Q: What does PET-OMat-S (machine-learned potential) give for neutral C in an interstitial position (C(i)) in NiHfP2 (P4/nmm, No. 129) (32-atom cell, from the pure elements)?
A: The formation energy is 3.50 eV.

Q: What does r²SCAN give for neutral Al on the Ga site (AlGa) (site 1 of 5) in Ga5AlAsSb5 (Pm, No. 6) (24-atom cell, from the pure elements)?
A: The formation energy is -0.13 eV.

Q: What does LDA give for neutral Bi on the Sb site (BiSb) (site 1 of 5) in BiSb5Te9 (P3m1, No. 156) (45-atom cell, from the pure elements) (remark: doubtful: it includes the strain energy of another functional's geometry)?
A: The formation energy is -0.24 eV.

Q: What does r²SCAN give for a neutral Ru-on-Ir antisite in WMoRu4Ir2 (Amm2) (32-atom cell, from the pure elements)?
A: The formation energy is 0.61 eV.

Q: What does PET-OMat-S (machine-learned potential) give for a neutral Cu-on-W antisite (14-fold site) in W2RuCuAl4 (Pmm2) (32-atom cell, from the pure elements)?
A: The formation energy is -0.22 eV.

Task: estimate the LDA result for a neutral vacancy on the Te sublattice (VTe) (site 1 of 4) in W2MoSe2Te4 (P3m1, No. 156) (36-atom cell, from the pure elements) (remark: doubtful: it includes the strain energy of another functional's geometry).
Answer: formation energy 2.92 eV

Task: estimate the PET-MAD-S 1.6 (machine-learned potential) result for a neutral vacancy on the Y sublattice (VY) (20-fold site) in Y3Ir7B2 (C2/m, No. 12) (36-atom cell, from the pure elements).
Answer: formation energy 4.44 eV

Q: What does PET-OMat-S (machine-learned potential) give for a neutral vacancy on the Hf sublattice (VHf) (site 2 of 2) in Hf3Rh2CuGaAl2 (Cm, No. 8) (27-atom cell, from the pure elements)?
A: The formation energy is 2.87 eV.

Task: estimate the r²SCAN result for neutral Ta on the Eu site (TaEu) in EuTa2O6 (P4/mmm, No. 123) (36-atom cell, from the pure elements).
Answer: formation energy 7.30 eV

Task: estimate the r²SCAN result for a neutral Zn vacancy (next to 4 Rh and 8 Zn) in RhCu2Zn5 (C2/m) (32-atom cell, from the pure elements).
Answer: formation energy 0.84 eV

Q: What does r2SCAN+rVV10+SOC give for a neutral Pb vacancy in PbCdSe2 (R3m) (28-atom cell, from the pure elements) (remark: doubtful)?
A: The formation energy is 2.43 eV.

Q: What does MACE-MPA-0 (machine-learned potential) give for a neutral vacancy on the Si sublattice (VSi) (site 5 of 5) in Ge4Si7C (R3, No. 146) (24-atom cell, from the pure elements)?
A: The formation energy is 1.42 eV.